ZrTa8Nb2 (C2/m), (001) surface, 21.4 Å film / r2SCAN+D3(BJ)+SOC / density of states within about 0.2 eV of the Fermi level: 1.284 states/eV per atom
tetragonal Ta4Ir (I4/m, tetragonal), (100) face, 3.6 Å film / DFT (PBEsol) (remark: doubtful) / density of states within about 0.2 eV of the Fermi level: 0.938 states/eV per atom
PtNi3 (I4/mmm), (100) surface, 3.6 Å film / r2SCAN+rVV10 / density of states within about 0.2 eV of the Fermi level: 1.200 states/eV per atom / spin polarisation near the Fermi level: -70.98 % / largest spin moment on one atom: 0.989 μB
Ca6Pd5Ag, (010)-oriented slab, about 15 Å thick ({110} on the underlying cubic axes), with La for the outermost Ca / r2SCAN meta-GGA / density of states within about 0.2 eV of the Fermi level: 0.602 states/eV per atom
trigonal BaSrPt (P3m1, trigonal), (11-20) face, 6.6 Å film / r2SCAN+D3(BJ) / density of states within about 0.2 eV of the Fermi level: 0.381 states/eV per atom
ZrNbW2N4 (P-6m2), (11-20) surface, 4.4 Å film / HSE06 hybrid DFT / density of states within about 0.2 eV of the Fermi level: 0.323 states/eV per atom
trigonal Ru4Rh (P-3m1, trigonal), (10-10) face, 9.3 Å film / HSE06 hybrid DFT / density of states within about 0.2 eV of the Fermi level: 0.884 states/eV per atom
MgScZnIn (F-43m), (110) surface, 16.8 Å film / r2SCAN meta-GGA / density of states within about 0.2 eV of the Fermi level: 0.412 states/eV per atom
tetragonal AuAgIn (I4mm, tetragonal) / HSE06 hybrid DFT / density of states within about 0.2 eV of the Fermi level: 0.203 states/eV per atom
hexagonal Sc6IrSb2 (P-62m, hexagonal), (10-10) face, 13.2 Å film / HSE06 hybrid DFT / density of states within about 0.2 eV of the Fermi level: 0.746 states/eV per atom
orthorhombic CaLa2Ni2 (Cmmm, orthorhombic), (100) face, 8.3 Å film / r2SCAN meta-GGA / density of states within about 0.2 eV of the Fermi level: 0.942 states/eV per atom
tetragonal W2IrRh (I4/mmm, tetragonal), (100) face, 5.8 Å film / r2SCAN+D3(BJ) / density of states within about 0.2 eV of the Fermi level: 0.871 states/eV per atom
tetragonal Ba5Zn4Ga (P4/mmm, tetragonal), (110) face, 8.5 Å film / HSE12s (remark: doubtful) / density of states within about 0.2 eV of the Fermi level: 0.784 states/eV per atom
tetragonal AgAl3 (P4/nmm, tetragonal), (110) face, 4.1 Å film / r2SCAN meta-GGA / density of states within about 0.2 eV of the Fermi level: 0.441 states/eV per atom
tetragonal triuranium silicide, (101) face, 9.7 Å film / HSE06 hybrid DFT / density of states within about 0.2 eV of the Fermi level: 1.178 states/eV per atom
rhombohedral Ti2CAs (R-3m, rhombohedral), (11-20) face, 4.8 Å film / BEEF-vdW / density of states within about 0.2 eV of the Fermi level: 0.565 states/eV per atom